Task: estimate the hybrid DFT (HSE06) result for Al on Zr's site near the interface of amorphous ZrO2 on amorphous Al2O3 (4.7 Å into the amorphous ZrO2 from interface 1, at a site bonded to 6 O) (remark: one site in one model; involves a charge at which the stack's own anions bond to each other; not converged with the cell's size; this method missed its lab check).
Answer: +1/-1 trap level above the valence band edge of amorphous ZrO2 1.14 eV, separation between the amorphous ZrO2 conduction-band edge and the +1/-1 trap level, EC − Et 3.92 eV, +1/-1 trap level above the valence band edge of amorphous Al2O3 1.17 eV and separation between the amorphous Al2O3 conduction-band edge and the +1/-1 trap level, EC − Et 4.27 eV